First-principles data

When HfCrSi2C4 (space group P3m1, trigonal) is calculated with MACE-MPA-0 (machine-learned potential), the volume per atom is 12.1 Å³/atom.

When NbRu2Cu (space group Fm-3m, cubic) is calculated with DFT-HSE06, the calculated band gap is 0.00 eV.

We ran DFT-PBEsol on Ba2CN2F2 (space group P-3m1, trigonal) and found that its C33 is 90.28 GPa, its C44 is 3.59 GPa and its Voigt-Reuss-Hill Poisson ratio ν_VRH is 0.410.

When Be2CuGaSe4 (space group I-42m) is calculated with DFT-r2SCAN, the volume per atom is 19.4 Å³/atom.

When SiCO4 (space group C222_1, orthorhombic) is calculated with DFT-r2SCAN, the directionally averaged hole effective mass (harmonic mean) is 1.935 m_0, the arithmetic mean of the Voigt and Reuss shear moduli is 69.99 GPa, the isotropic Young's modulus in the Voigt–Reuss–Hill (VRH) scheme is 152.1 GPa, the highest Γ-point phonon frequency of the simulation cell is 1224 cm⁻¹, the mixing enthalpy with respect to P41212 SiO2 and P41212 CO2 is 15.02 meV/atom and the Voigt-Reuss-Hill Poisson ratio ν_VRH is 0.086.

We ran PET-OMat-S (machine-learned potential) on Sr2Mn4PbGe3 (space group Amm2) and found that its lowest zone-center optical phonon frequency (negative if imaginary) is 58.63 cm⁻¹.

When BaPdSb (space group P-6m2, hexagonal) is calculated with DFT-PBEsol, the θD from elastic constants is 186.3 K.

We ran DFT-PBEsol on Li2AgBiS4 (space group I-42m, tetragonal) and found that its heat of formation is -0.51 eV/atom.

When chalcopyrite CuInS2 (space group I-42d) (-1% biaxial strain in the (100) plane) is calculated with DFT-HSE06, the calculated band gap is 1.30 eV. As measured, unstrained CuInS2 (chalcopyrite, I-42d) has a band gap of 1.5 eV (298 K).

When TaWRu4Ir2 (space group C2/m, monoclinic) is calculated with DFT-PBEsol, the density of states within about 0.2 eV of the Fermi energy is 0.794 states/eV per atom, the arithmetic mean of the Voigt and Reuss shear moduli is 184.7 GPa, the isotropic Young's modulus in the Voigt–Reuss–Hill (VRH) scheme is 469.2 GPa, the Voigt-Reuss-Hill Poisson ratio ν_VRH is 0.270, the isotropic aggregate VP is 5.902 km s⁻¹ and the polycrystalline shear wave velocity is 3.311 km s⁻¹.

When Ta6CN5 (space group R32, rhombohedral) is calculated with DFT-PBEsol, the lowest zone-center optical phonon frequency (negative if imaginary) is 151.9 cm⁻¹, the basal-plane ρe-ph at 300 K is 18.03 micro-ohm cm, the phonon contribution to the c-axis resistivity at 300 K is 50.41 micro-ohm cm, the electron-phonon coupling strength λ is 0.237 and the average distance an electron travels between collisions at 300 K is 7.593 nm.

We ran vdW-DF on Mg2TiZn6 (space group P6/mmm, hexagonal) and found that its heat of formation is -0.20 eV/atom.

We ran rVV10 on GeBi2Se4 (space group R-3m) (at 1.5 GPa) and found that its calculated band gap is 0.22 eV.

We ran DFT (LDA) on MgScCuZn (space group F-43m, cubic) and found that its heat of formation is -0.28 eV/atom.

We ran r2SCAN+D3(BJ)-ATM on TaHf2Mo3Al2 (space group C2, monoclinic) and found that its volume per atom is 16.9 Å³/atom.

When BaLuPd2Ga2 (space group P-3m1, trigonal) is calculated with SCAN+rVV10, the volume per atom is 22.2 Å³/atom.

We ran DFT (LDA) on Ti2V2CN3 (space group Cmmm) and found that its density of states within about 0.2 eV of the Fermi energy is 0.518 states/eV per atom.

We ran rSCAN on Ba2CuZnGa2 (space group P-6m2, hexagonal) (remark: doubtful: it includes the strain energy of another functional's geometry) and found that its heat of formation is -0.28 eV/atom.

We ran DFT-HSE06 on Lu2CrAuC (space group P4/mmm, tetragonal) (P = 4 GPa) and found that its calculated band gap is 0.00 eV.

When B20 MnSi is calculated with DFT-r2SCAN, the density of states within about 0.2 eV of the Fermi energy is 0.280 states/eV per atom, the degree of spin polarisation around EF is -51.62 % and the largest single-site spin moment (m_max) is 2.252 Bohr magnetons. In the lab, MnSi (P213) shows an ordered moment of 0.4 μB (cubic B20, for Mn, helimagnetic ordered state).

When MgZnSeTe (space group R3m, rhombohedral) (under biaxial strain of +1.6% in the (0001) plane) is calculated with WC, the calculated smallest valence-to-conduction band gap at the same k-point is 1.427 eV.

When Hf3CN2 (space group Immm, orthorhombic) (in the Ti3CN2 lattice) is calculated with HSE12s, the density of states within about 0.2 eV of the Fermi energy is 0.179 states/eV per atom.

When HfNi2Si2 (space group I4/mmm, tetragonal) (-1% uniaxial deformation along [001]) is calculated with DFT-HSE06, the density of states within about 0.2 eV of the Fermi energy is 0.332 states/eV per atom, the E_strained − E_unstrained is 0.618 meV/atom and the uniaxial stress σ (positive in tension) is -1.635 GPa.

We ran DFT-PBEsol on Ta5Cu (space group P2/m, monoclinic) and found that its volume per atom is 16.8 Å³/atom.